| compound | space group | system | functional | remark | result |
|---|---|---|---|---|---|
| a-In–Ga–Zn–O with cation ratio In:Ga:Zn = 5:1:3 | - | O atom (bonded to 3 In and 1 Zn; 2.76 Å from the defect) at an O vacancy holding one H (charge -1; as H on metal; the missing O was bonded to 2 In and 2 Zn; nearest metals Zn at 1.7 Å, Zn at 2.0 Å, In at 2.3 Å, In at 2.4 Å and Ga at 3.5 Å) | r²SCAN | such values missed their lab check; a learned potential made the glass; it may ionize in a larger cell; metals trap two of the electrons, and in HSE06 such forms are almost never as stable as charge +1 | ¹⁷O quadrupole coupling constant (C_Q) 5.52 MHz; quadrupolar asymmetry 0.24 |
| beta-Ga2O3 | C2/m | Ca on Ga's site next to Sn on Ga's site, charge +1, spin 1/2, on the Ga site with 6 O at a mean 2.00 Å and the Ga site with 6 O at a mean 2.00 Å, about C1 symmetry | HSE06 | - | summed spin population Σρ(Ca) 0.00 electrons; summed spin population Σρ(Ga) -0.02 electrons; summed spin population Σρ(O) 1.02 electrons; summed spin population Σρ(Sn) 0.00 electrons |
| amorphous InGaZnO4 (cooled at 3 K/ps) | - | O atom (bonded to 3 In and 1 Zn; 2.58 Å from the defect) at an O vacancy with one H 4.4 Å away (charge +1; as H on metal; the missing O was bonded to 2 Ga and 1 Zn; the metals nearest to the vacant site are Ga at 1.8 Å, Ga at 2.0 Å, Zn at 2.7 Å, Zn at 2.9 Å and Zn at 3.2 Å) | r²SCAN | not checked against measurements; a learned potential made the glass; without the cell's charged background, about 0.2 eV higher per unit of positive charge; with the core hole its sign may differ | initial-state O 1s core-level binding energy shift relative to the O average in the defect-free film -0.46 eV; change in the atom's initial-state O 1s binding energy on introducing the defect -0.62 eV |
| zinc-blende GaSb | F-43m | Si on Sb's site next to Te on Sb's site, charge 0, Cs symmetry, local vibrational mode: the highest of 3 | r²SCAN | - | harmonic vibrational frequency shift on substituting ³⁰Si for the defect's ²⁸Si -9.7 cm-1 |
| SiH<sub>2</sub>I<sub>2</sub>/PtSi(011) (b < a < c setting, Si-terminated) with 10.1 F/nm² preadsorbed | - | lateral cell area: 1.58 nm² | rev-vdW-DF2 | this method missed its lab check on clean surfaces; the surface itself rearranges; the layer rearranges into a lower form than its reference; an adsorbed state may be short-lived; it may split as it lands; the layer has a lower arrangement that the search missed; may include a further rebuilding of the surface | adsorption energy, with more negative values meaning stronger binding -0.40 eV |
| wurtzite-type GaN with iron substituted on 8.33% of the cation sites | - | stress-free, single Ga<sub>44</sub>Fe<sub>4</sub>N<sub>48</sub> special quasirandom structure, lowest-barrier path found without constraints for polarization reversal in 48 formula units | LDA | not checked against measurements | energy barrier for polarization reversal 120.0 meV per formula unit |
| β-Si<sub>3</sub>N<sub>4</sub> (0001) facet functionalized with NH<sub>2</sub> at 6.0/nm² and NH at 6.0/nm² | - | N atom (in a molecule with no bond to the surface; bonded to 2 C and Sn; accepting an H bond from N; one of 4 alike) of intact adsorbed Sn(NMe2)4, adsorbate coverage of 0.67 per nm² | HSE06 ΔSCF on r2SCAN+rVV10 geometries | its lab check passed, but had no case like this | binding energy E<sub>b</sub> of the nitrogen 1s level with respect to the vacuum level of the surface without adsorbates (calibrated to one measured line) 402.97 eV; N 1s core-level shift with respect to the substrate line 2.54 eV |
| InAlP2 (P-4m2) with Mg on 12.5% of the In sites (1.4×10²¹ cm⁻³) | - | ordered alloy, periodic array of neutral dopants, at the undoped r2SCAN lattice, no spin-orbit coupling | HSE06 on r2SCAN geometries | this method missed its lab check | calculated doped-minus-undoped band gap difference using the host-like band edges 0.011 eV |
| bare WC(0001), ending in W | - | ordered monolayer of the carboxylic acid C9H18O2 (R-COOH → RCOO* + ½ H2, R = octyl), 3.9 molecules per nm², 2 per cell | r2SCAN+rVV10 on rev-vdW-DF2 geometries | not checked against measurements; a carboxylate has bent over, and binds through its carbon too | reaction energy per molecule relative to the uncoated surface and gas-phase molecules (negative = favorable) -2.58 eV |
| the reactant complex of the gas-phase protolysis In(OH)F2 + H2O → In(OH)2F + HF | - | singlet | ωB97X-D3(BJ) | - | scissile In–F bond distance 1.95 Å; Mayer bond order of the In–F bond broken in the reaction 0.81; scissile H–O bond distance 0.97 Å; Mayer bond order of the H–O bond broken in the reaction 0.95; In–O distance (bond formed in the reaction) 2.28 Å; Mayer bond order (MBO) of the In–O bond created during the reaction 0.37 |
| α-quartz SiO<sub>2</sub>(0001) with a geminal silanol density of 9.7 nm⁻² | - | etch step (*O)SiF3 + H(g) → *O• + SiHF3(g) (H• breaking the last Si-O back bond, from the Si side; once the site has reacted with 1 HF), 1.44 nm² slab model | transition-state theory on RPBE//r2SCAN+rVV10 | r2SCAN+rVV10 missed its lab check on barriers; a lower path may exist; semilocal DFT tends to lower or remove radicals' barriers | log10 of the reaction rate per free site in s⁻¹ from the gas phase at 1 Torr and 25 °C -18.9; log10 of the reaction rate per free site in s⁻¹ from the gas phase at 1 Torr and 250 °C -8.6; log10 of the reaction rate per free site in s⁻¹ from the gas phase at 1 Torr and 600 °C -3.2 |
| an O vacancy near the interface of monoclinic HfO2(001) on amorphous SiO2 | - | 6.2 Å into the amorphous SiO2 from interface 1 | HISS | one site in one model; shallow levels aren't counted; includes a wider rearrangement of the stack | equilibrium defect charge state for E<sub>F</sub> at the monoclinic HfO<sub>2</sub> VBM 2 e; q<sub>stable</sub> (E<sub>F</sub> at CBM of m-HfO<sub>2</sub>) 0.00 e |
| CH<sub>3</sub>NCH* → CH<sub>3</sub>N* + CH* on Co/Si-terminated CoSi<sub>2</sub>(110) | - | - | optB88-vdW//rev-vdW-DF2 | not checked against measurements | reaction energy relative to isolated adsorbed species, without coadsorbate interactions -0.44 eV |
| fluorinated wurtzite ZnO(0001), with 5.6 bridging F per nm² | - | recoil ejection of O from the surface, PKA: O with 4 O–Zn bonds to the surface, depth from topmost atom: 1.69 Å, direction: outward normal, cell: 1.08 nm², temperature: 0 K | r2SCAN molecular dynamics | not checked against measurements; from the kinematics of one elastic head-on hit from behind, so not a sputtering threshold | He ion energy required to give the threshold recoil in a head-on elastic collision 13.6 eV; Ne ion energy required to give the threshold recoil in a head-on elastic collision 8.84 eV; Ar ion energy required to give the threshold recoil in a head-on elastic collision 10.7 eV; Kr ion energy required to give the threshold recoil in a head-on elastic collision 16.2 eV; Xe ion energy required to give the threshold recoil in a head-on elastic collision 22.5 eV; electron energy E<sub>e</sub> required to produce the threshold recoil in a head-on elastic collision 60.1 keV |
| heavily doped SiGe (F-43m) with 1.56% substitution of Ge by S ([S] = 3.7×10²⁰ cm⁻³) | - | non-SOC calculation, atomically ordered alloy, regular array of charge-neutral dopants, local symmetry -43m, undoped lattice constants from r2SCAN | TASK on r2SCAN geometries | not checked against measurements; another form is close in energy, and other methods may prefer it; its carriers are neither clearly free nor bound; the conduction band edge is ill-defined | shift of the lowest split CBM level upon doping -0.261 eV; Bloch spectral weight of the lowest-lying level of the split CB edge 38 %; E(2nd-lowest split CBM level, doped) − E<sub>CBM</sub>(undoped) 0.014 eV; CB-edge spectral weight in the 2nd-lowest split level 22 %; doping-induced shift of the third-lowest CBM sublevel 0.162 eV; share of spectral weight in the third-lowest sublevel of the split CBM 38 % |
| ZrC (zirconium monocarbide) | Fm-3m, No. 225 | interstitial Os (Os<sub>i</sub>) | optB86b-vdW on r2SCAN geometries | not checked against measurements | solution energy of Os relative to bulk Os 8.39 eV |
| Nb<sub>4</sub>N<sub>3</sub> | I4/mmm, No. 139 | vacancy-mediated migration of Re, substitutional on the Nb site, paired with V_Nb | RPBE on r2SCAN geometries | not checked against measurements; activation energies built on it missed their lab check | migration barrier within the (001) plane 3.49 eV; upper bound on the barrier to 3D long-range migration, E<sub>m</sub> 4.45 eV; highest saddle-point energy for solute jumps, relative to the most stable solute–vacancy pair 3.49 eV |
| zinc blende gallium(III) arsenide | F-43m, No. 216 | O–vacancy complex (OAs–VAs), N↑ − N↓ equivalent to 0 μB at q = +2 and 1 μB at q = +1, higher-lying local minimum at q = +2 | r²SCAN | one charge is never the lowest (negative U); such values missed their lab check | Franck–Condon relaxation energy in charge state +2 after a vertical transition from charge state +1 0.46 eV; Franck–Condon relaxation energy in charge state +1 after a vertical transition from charge state +2 0.40 eV |
| a-Ga-Zn-O (cation ratio Ga:Zn = 1:2) | - | O atom (neighbours Ga at 1.86 Å (which has 4 O), Zn at 1.95 Å (4 O), Ga at 2.12 Å (5 O), Zn at 2.15 Å (4 O)), quenched sample no. 1, free of defects, convolved with a 1 eV broadening function, energies calibrated on the observed peak of ZnO | r2SCAN with half a core hole | not checked against measurements; a learned potential made the glass | O K-edge absorption intensity at the top of peak 1 of 2 (as a cross section) 1.32 Mb; peak absorption cross section at the oxygen K edge (2nd peak out of 2) 0.63 Mb |
| dissociation of adsorbed SiHI<sub>3</sub> into adsorbed SiHI<sub>2</sub> and I on Si/Ti-terminated C54 TiSi<sub>2</sub>(131) (a < b < c setting) | - | - | rev-vdW-DF2 | not checked against measurements | reaction energy relative to isolated adsorbed species, without coadsorbate interactions -1.02 eV |
| bare (110)-oriented Mo | - | band of the Mo-C stretch of C bonded to three Mo, O and W (mixed with the skeletal bend at C bonded to O and W; skeletal bend at W bonded to five C and four Mo; the higher in wavenumber of 2 such; one mode per cell) at the reacting site after the step W(CO)6 → W(CO)5* + CO*, A<sub>cell</sub> = 1.1 nm² | PBEsol | the product may have lower forms | average length of the stretching bonds 2.176 Å |
| the aqueous cleavage of the Si-O bond of Si(CH3)2(OH)-OSi(OH)3 (a cluster model of a low-k organosilicate) by HF with H3PO4 | - | 3 further explicit waters, etchant at 1 mol/L, its parts already together, associative path | PBE0-D3(BJ)/SMD//B3LYP-D4 | this method missed its lab check; the change with temperature is unreliable | log₁₀(k<sub>TST</sub>/s⁻¹) per bond (80 °C, [preassociated etchant] = 1 M) -0.6; log₁₀(k<sub>TST</sub>/s⁻¹) per bond (160 °C, [preassociated etchant] = 1 M) -0.3 |
| H<sub>3</sub>PO<sub>4</sub>-mediated Si–N bond scission in the SiCN model cluster SiF<sub>3</sub>-N(CH<sub>3</sub>)SiH<sub>3</sub> in water | - | 1 M etchant, 3 more waters treated explicitly, associative channel | B3LYP-D4/C-PCM | this method missed its lab check; rough, as its top isn't a saddle; ωB97M-V's Si-N barriers are far below those from measured etch rates | free-energy increase ΔG at 25 °C between the two states identified by ωB97M-V as setting the barrier 46.1 kJ/mol |
| bare rutile TiO2(110) | - | ordered monolayer of the phosphonic acid C11H25O3P (R-PO(OH)2 → RPO3H* + H*, R = undecyl, H* on a surface anion) | r2SCAN+rVV10 on rev-vdW-DF2 geometries | not checked against measurements; sensitive to the slab's thickness; a small difference, which magnifies errors; at one density or more, not every molecule is bonded to the surface; at one density or more, protons moved, so the layer isn't quite the equation's product | differential reaction energy per molecule from 3.49 to 5.23 molecules/nm² (negative = favorable) -1.9 eV |